DFT results

amorphous SiO2 with 4.1 OH per nm², reaction O-H* + MoCp2H2 → O-MoH(C5H5)2* + H2 (MoCp2H2 = bis(cyclopentadienyl)dihydridomolybdenum) at a full inhibitor layer of (dimethylamino)trimethylsilane (bound by SiMe3(NMe2) + H* → SiC3H9* + C2H7N; 2.8 per nm²), 1.45 nm² cell, gas at 10 Pa / transition-state theory on r2SCAN+rVV10 (remark: not checked against measurements; from a constrained structure, not a true saddle; one patch of a glass that a learned potential made; the slab has a lower form; with estimated vibrations) / log₁₀ of the net reaction rate per surface site (s⁻¹) at 150 °C, side reactions ignored: -37.0 / log₁₀ of the net reaction rate per surface site (s⁻¹) at 250 °C, side reactions ignored: -30.0 / log₁₀ of the net reaction rate per surface site (s⁻¹) at 350 °C, side reactions ignored: -25.2